First-principles data

Q: What does MACE-MPA-0 (machine-learned potential) give for a neutral Si-on-Hf antisite (site 1 of 2) in Hf2ZrSi3N8 [P1] (28-atom cell, from the pure elements)?
A: The E_f is 2.25 eV.

Q: What does PBE give for Al2Co [#10]?
A: The E_f is -0.32 eV per atom.

Q: What does PBEsol give for a (110)-oriented B2 AgSc surface (d_slab = 12.2 Å)?
A: The density of electronic states g(E) within roughly 0.2 eV on either side of the Fermi level is 1.009 states/eV per atom.

Task: estimate the PBE result for a Ga_P⁰ center in Ga2PSb [#156] (36-atom simulation cell).
Answer: density of electronic states g(E) within roughly 0.4 eV on either side of the Fermi level 0.176 states/eV per atom

Task: estimate the PET-MAD-S 1.6 (machine-learned potential) result for zinc-blende GaSb [F-43m].
Answer: volume 28.9 Å³ per atom

Q: What does r2SCAN give for a V_Al⁰ center (site 2 of 2) in Al2Ga3N5 [#160] (40-atom simulation cell)?
A: The average displacement of first-nearest-neighbor atoms away from the defect site is 0.241 Å and the largest host-atom relaxation distance is 0.273 Å.

Task: estimate the PET-OMAD-S (machine-learned potential) result for a nanosheet of Ga6SSe3Te2.
Answer: average in-plane Young's modulus Y2D 62.06 N/m

Task: estimate the PBEsol result for C3Ge3Pb2Si4 [#8].
Answer: E_f 0.40 eV per atom

Q: What does PBE give for a (001)-oriented ClTl surface [#225] (d_slab = 6.5 Å)?
A: The theoretical direct gap Eg,dir is 3.420 eV.
In experiments on bulk ClTl (Pm-3m), the smallest direct gap is 3.42 eV.

Task: estimate the LDA result for Nb2S5Se2TeW2 [#6] (remark: doubtful: the average over energy may be far from the value at the Fermi level itself, and can even change the other way).
Answer: density of electronic states g(E) within roughly 0.4 eV on either side of the Fermi level 0.348 states/eV per atom

Q: What does PET-OMat-S+D3(BJ) (machine-learned potential) give for a V_Te⁰ center (site 3 of 5) in BiSSb3Te5 [#8] (30-atom host supercell, chemical potentials taken from the elemental phases)?
A: The E_f is 1.32 eV.

Q: What does r2SCAN give for a neutral P-on-As antisite (site 1 of 2) in Al3PAs2 [P3m1] (54-atom cell, from the pure elements) (remark: doubtful: it includes the strain energy of another functional's geometry)?
A: The E_f is -0.17 eV.

Q: What does optB88-vdW give for a Pb_In center in F3In [#167] (1 out of 8)?
A: The energy of substitution is 2.30 eV.

Task: estimate the WC result for In substituting for Sn (site 2 of 2) in Sn3GeO8 [P2/m] (1 in 6).
Answer: theoretical largest spacing between adjacent energy levels near the Fermi level 0.821 eV and theoretical electronic gap between occupied and empty levels 0.000 eV

Q: What does PBEsol give for a (100)-oriented SiTi surface [#65] (d_slab = 7.2 Å)?
A: The density of electronic states g(E) within roughly 0.2 eV on either side of the Fermi level is 0.685 states/eV per atom.

Q: What does PBE give for the (10-10) surface of wurtzite InP [P63mc] (14.6 Å film)?
A: The VBM depth below vacuum is 5.15 eV.
Experimentally, InP (F-43m) has an ionisation energy of 5.85 eV.

Q: What does r2SCAN give for a (100)-oriented CoGePtSi surface [#31] (d_slab = 5.2 Å)?
A: The vacuum work function is 4.82 eV.

Q: What does PBE0@PBE give for a (11-20)-oriented C2GaTa surface [#160] (d_slab = 3.4 Å)?
A: The theoretical electronic band gap is 2.33 eV.

Task: estimate the r2SCAN result for a (111)-oriented HgPt3 surface [#221] (d_slab = 11.5 Å).
Answer: vacuum work function 5.22 eV

Q: What does PBE give for a (10-11)-oriented Li2N2Zr surface [#164] (d_slab = 5.0 Å) (remark: doubtful: it includes the strain energy of another functional's geometry)?
A: The γ_surf is 1.25 J m-2.

Task: estimate the PBE+D3(BJ) result for a Cd_Ga center (next to 1 Ga and 3 S) in Ga2SSe [#187] (1 out of 16).
Answer: energy of substitution 1.07 eV

Q: What does PBE give for a nanosheet of HfS5SeSn2 (remark: doubtful)?
A: The VBM depth below vacuum is 6.31 eV.

Q: What does r2SCAN give for Hf substituting for Ti (next to 6 Ta and 8 W) in TiTaW2 [P-3m1] (11.1% Hf)?
A: The lattice parameter a is 4.550 Å, the lattice constant c is 11.13 Å, the average bond length at the dopant site (14 nearest neighbors) is 2.996 Å and the relative change in volume per atom is 0.759 %.

Q: What does rev-vdW-DF2 give for a (100)-oriented matlockite-type BaClF surface [#129] (d_slab = 8.9 Å)?
A: The electron affinity (EA) is 1.65 eV.

Task: estimate the PBEsol result for a nanosheet of GaIn2Sb3Te9.
Answer: E_f -0.13 eV per atom

Q: What does r2SCAN give for a Zr_Ru⁰ center in B2 RuZr (32-atom simulation cell, Zr-rich chemical potentials)?
A: The E_f is 1.31 eV.

Task: estimate the r2SCAN result for the (100) surface of NaAlSi [P4/nmm] (16.4 Å film).
Answer: VBM depth below vacuum 3.45 eV

Q: What does PBE give for a (11-20)-oriented AsGa2N surface [#160] (d_slab = 3.6 Å)?
A: The theoretical electronic band gap is 2.08 eV.

Q: What does LDA give for a nanosheet of Se4TaW [#12] (2-layer)?
A: The vacuum work function is 5.62 eV.

Q: What does HSE06@PBE give for a (010)-oriented Pb2S3Sn surface [#11] (d_slab = 6.3 Å)?
A: The theoretical direct gap Eg,dir is 1.185 eV.

Task: estimate the PBE result for a Se_Br center in Br4K2Pd [#123] (1 out of 16).
Answer: cell spin magnetic moment 1 μ_B and largest on-site spin moment 0.324 μ_B

Q: What does r2SCAN give for a V_Mo⁰ center in C2MoTa [#187] (36-atom host supercell, chemical potentials taken from the elemental phases)?
A: The E_f is 5.69 eV.